Calculated properties

Q: What does DFT (PBEsol) give for the (10-10) surface of Mo3CP2 (space group R32) (9.4 Å film)?
A: The average DOS within approximately ±0.2 eV of the Fermi level is 0.533 states/eV per atom.

Task: estimate the DFT (r2SCAN) result for W3V(010) (space group Cmmm, No. 65) (6.7 Å thick).
Answer: average DOS within approximately ±0.2 eV of the Fermi level 0.932 states/eV per atom

Q: What does vdW-DF-cx give for NbTa2Ge6 (space group C222, No. 21)?
A: The average DOS within approximately ±0.2 eV of the Fermi level is 0.380 states/eV per atom.

Q: What does DFT (PBEsol) give for the (100) surface of Ti2GeSi3 (space group C2) (4.2 Å film)?
A: The average DOS within approximately ±0.2 eV of the Fermi level is 0.638 states/eV per atom.

Task: estimate the DFT (r2SCAN) result for FeNi(11-20) (space group P-6m2, No. 187) (6.2 Å thick).
Answer: average DOS within approximately ±0.2 eV of the Fermi level 0.666 states/eV per atom and largest local magnetic moment (spin contribution) 3.170 Bohr magnetons

Task: estimate the DFT (PBE) result for MoTa6 (space group C2/m, No. 12).
Answer: average DOS within approximately ±0.2 eV of the Fermi level 1.081 states/eV per atom

Q: What does DFT-LDA give for tungsten monophosphide (space group P-6m2, No. 187)?
A: The average DOS within approximately ±0.2 eV of the Fermi level is 0.379 states/eV per atom and the mean Fermi speed is 6.867 10⁵ m/s.

Task: estimate the DFT (PBEsol) result for TaSi3C4 (space group P3m1).
Answer: average DOS within approximately ±0.2 eV of the Fermi level 0.298 states/eV per atom, arithmetic mean of the Voigt and Reuss shear moduli 116.9 GPa, Hill Young's modulus E_H 297.1 GPa, C11 432.9 GPa, C12 117.0 GPa and C13 88.72 GPa

Q: What does rVV10 give for a two-dimensional crystal of Pd5CoI2 (space group I4/mmm, No. 139) (2-layer slab)?
A: The average DOS within approximately ±0.2 eV of the Fermi level is 1.133 states/eV per atom, the spin polarization around the Fermi energy is -44.93 % and the largest local magnetic moment (spin contribution) is 2.322 Bohr magnetons.

Task: estimate the DFT (PBE) result for ScLa3(0001) (space group P63/mmc, No. 194) (14.2 Å thick).
Answer: average DOS within approximately ±0.2 eV of the Fermi level 1.777 states/eV per atom

Task: estimate the DFT-LDA result for WNbN2Cl2 (space group Cm, No. 8).
Answer: average DOS within approximately ±0.2 eV of the Fermi level 0.296 states/eV per atom

Q: What does r2SCAN+rVV10 give for the (10-10) surface of hcp Sc (space group P63/mmc) (17.2 Å film)?
A: The average DOS within approximately ±0.2 eV of the Fermi level is 1.806 states/eV per atom.

Q: What does DFT (PBE) give for L12 PtFe3(111) (6.4 Å thick)?
A: The average DOS within approximately ±0.2 eV of the Fermi level is 1.186 states/eV per atom and the largest local magnetic moment (spin contribution) is 2.978 Bohr magnetons.

Task: estimate the DFT-LDA result for a (100) film of PdNiGe2 (about 9 Å thick (on the ordered crystal's own axes)).
Answer: average DOS within approximately ±0.2 eV of the Fermi level 0.491 states/eV per atom

Q: What does DFT (r2SCAN) give for the (010) surface of CoWP (space group Pnma) (5.6 Å film)?
A: The average DOS within approximately ±0.2 eV of the Fermi level is 0.848 states/eV per atom.

Task: estimate the DFT (r2SCAN) result for CoPtFeMn (space group P4mm, No. 99).
Answer: average DOS within approximately ±0.2 eV of the Fermi level 0.447 states/eV per atom, mean Fermi speed 4.044 10⁵ m/s, spin polarization around the Fermi energy -41.58 % and largest local magnetic moment (spin contribution) 3.846 Bohr magnetons

Q: What does DFT (PBEsol) give for Pd4Se(001) (space group P-421c, No. 114) (8.5 Å thick)?
A: The average DOS within approximately ±0.2 eV of the Fermi level is 0.719 states/eV per atom.

Task: estimate the DFT (PBE) result for PdFeZrSi2(100) (space group I-4m2, No. 119) (3.9 Å thick) (remark: doubtful).
Answer: average DOS within approximately ±0.2 eV of the Fermi level 0.763 states/eV per atom

Q: What does PW91 give for W4Nb (space group R-3m, No. 166)?
A: The average DOS within approximately ±0.2 eV of the Fermi level is 0.413 states/eV per atom.

Task: estimate the DFT-LDA result for a (0001) surface slab of indium metal (slab thickness of about 14 Å).
Answer: average DOS within approximately ±0.2 eV of the Fermi level 0.498 states/eV per atom

Task: estimate the DFT (PBEsol) result for PdCo2 (space group P-3m1, No. 164).
Answer: average DOS within approximately ±0.2 eV of the Fermi level 0.829 states/eV per atom, mean Fermi speed 3.884 10⁵ m/s, spin polarization around the Fermi energy -59.19 % and largest local magnetic moment (spin contribution) 1.739 Bohr magnetons

Task: estimate the DFT (PBEsol) result for the (11-20) surface of Si3C (space group R3m) (6.6 Å film).
Answer: average DOS within approximately ±0.2 eV of the Fermi level 0.339 states/eV per atom

Task: estimate the DFT (PBE) result for WTa2(110) (space group P4/mmm, No. 123) (4.6 Å thick).
Answer: average DOS within approximately ±0.2 eV of the Fermi level 1.151 states/eV per atom

Task: estimate the DFT (PBE) result for elemental gallium(001) (space group Cmce, No. 64) (4.6 Å thick).
Answer: average DOS within approximately ±0.2 eV of the Fermi level 0.466 states/eV per atom